First-principles data

ordered Mg0.75Hg0.25O (#12) / hybrid DFT (HSE06) / calculated energy band gap 2.34 eV
WSnO4 (Pnna), +0.75% biaxial strain in the (100) plane / DFT-PBEsol (remark: doubtful: two programs disagree under PBEsol) / calculated energy band gap 1.16 eV [measured: unstrained WSnO4 (α (orthorhombic), Pnna): band gap 1.7 eV (indirect, approximate)]
alpha-WO3 (#129), (100) plane strained biaxially by -3.6%, remaining dimensions unchanged / RS-DDH / calculated energy band gap 1.96 eV [measured: WO3 (P21/c): band gap 2.6 eV (n-type)]
BAlPSb (#160) / hybrid DFT (HSE06) / calculated energy band gap 1.30 eV
OsIr7 (#225) / DFT-PBEsol / calculated energy band gap 0.00 eV
MgSiO3 (#12), +0.8% isotropic strain within the (001) plane / DFT-PBEsol / calculated energy band gap 4.38 eV [measured: unstrained MgSiO3 (enstatite, Pbca): band gap 8.8 eV (300 K, normal-incidence specular reflectance)]
Fe4Al3Si (#123) / HISS / calculated energy band gap 0.00 eV
HgAs2 (#33) / hybrid DFT (HSE06) / calculated energy band gap 0.92 eV
La2Ge2Se (#166), [0001]–[11-20] shear strain: +1.5% / DFT (r2SCAN) / calculated energy band gap 0.00 eV
MgZnPb2As4 (I-4), -1.2% uniaxial strain along [100] / DFT (LDA) / calculated energy band gap 0.00 eV
CdHgZn2Se4 (#111) / GW (G0W0@PBEsol) / calculated energy band gap 0.97 eV
RbY2InS4 (P-6m2), -2% biaxial strain in the (11-20) plane / DD-RSH-CAM / calculated energy band gap 2.57 eV
NbAu2 (Cmcm) / hybrid DFT (HSE06) / calculated energy band gap 0.00 eV
CsLiSnF6 (#149), with the lattice vectors of CsLiTiF6 / DSH / calculated energy band gap 11.89 eV
Co2FeAl (#123) / r2SCAN+rVV10 / calculated energy band gap 0.00 eV
MnCo2In3 (#65) / DFT (r2SCAN) / calculated energy band gap 0.00 eV
SrSnF6 (#166) / PBEsol+U / calculated energy band gap 4.73 eV
HgBe3S3Se (#160), [11-20] axis strained uniaxially by +1% / DD-r2SCANH / calculated energy band gap 2.65 eV
Nb2ZnGa5 (Cmmm), on the lattice of Hf2ZnGa5 / HISS+SOC / calculated energy band gap 0.00 eV
HfRuCoAl (#216), with the lattice vectors of HfRuIrAl / DFT-PBEsol / calculated energy band gap 0.00 eV
ScIn2AlN4 (#65), pressurized to 3 GPa / DFT-PBEsol / calculated energy band gap 1.15 eV
ordered GeSe0.5Te0.5 (#160), +2% isotropic strain within the (0001) plane / hybrid DFT (HSE06) / calculated energy band gap 0.81 eV
HfTiZn (#129) / DFT (r2SCAN) / calculated energy band gap 0.00 eV
Mg3ZnO4 (P-43m), at 8 GPa / DD-r2SCANH / calculated energy band gap 6.29 eV